Simulation summary

Calculations on a (11-20) thin film of NiAs (film thickness ~7 Å) with DFT (PBE) yield an E_vac − E_F of 4.89 eV. Calculations on a neutral vacancy on the O sublattice in cubic Sc2O3 [Ia-3] (scandium-rich, 40 atoms/cell) with DFT (PBE) (remark: doubtful: it includes the strain energy of another functional's geometry) yield a ΔE_f of 0.56 eV. Calculations on an Al dopant on a Si site (site 4 of 5) in SnSi5 [P-3m1] (1/30 substitution) with DFT (PBEsol) yield a unit-cell edge length a of 3.936 Å, a unit-cell parameter c of 19.85 Å, an avg. dopant–NN distance (4 neighbors) of 2.528 Å and a change in average atomic volume of 0.304 %. Calculations on Pt10TlInAsP [Pmm2] with DFT (PBEsol) yield a formation enthalpy of -0.30 eV per atom. Calculations on Zn2MgTe3 [Imm2] with hybrid DFT (HSE06) yield a calculated largest eigenvalue gap in the neighborhood of the Fermi level of 2.550 eV and a calculated E_gap (HOMO-LUMO) of 2.550 eV. Measurements on the (001) surface of Mo (Im-3m) find a work function of 4.53 eV (bcc, single crystal, (001) face). With DFT (PBEsol), we obtain for a (001)-oriented surface of bcc Mo (4.7 Å thick film) an E_vac − E_F of 4.06 eV. Calculations on Ta3Pb3Se4S2 [P321] with DFT-LDA yield a TaPbSe2–TaPbS2 mixing energy (P-6m2 endmembers as reference) of 0.197 meV atom⁻¹. With PBE+SOC, we obtain for a (0001)-oriented surface of Lu [P6_3/mmc] (8.2 Å thick film) a density of states N(E) averaged over approximately E_F ± 0.2 eV of 2.164 states/eV per atom. Calculations on a sheet of HfSSe with DFT (PBEsol) yield an IP of 5.84 eV. With MACE-MPA-0 (machine-learned potential), we obtain for Zn2CdMg2O5 [R3m] an elastic constant C44 of 29.91 GPa and a Poisson's ratio (Hill) of 0.345. Calculations on a neutral vacancy on the I sublattice (site 2 of 4) in SnPb2Br2I4 [P3m1] (36-atom host supercell) with HSEsol yield a calculated largest eigenvalue gap in the neighborhood of the Fermi level of 1.546 eV, a calculated E_gap (HOMO-LUMO) of 0.637 eV, a total spin magnetic moment of the cell of 1 Bohr magnetons and a largest single-site spin moment (m_max) of 0.151 Bohr magnetons. Calculations on diamond cubic Si [Fd-3m] with DFT (PBE) yield a highest Γ-point phonon frequency of the simulation cell of 503.2 cm⁻¹.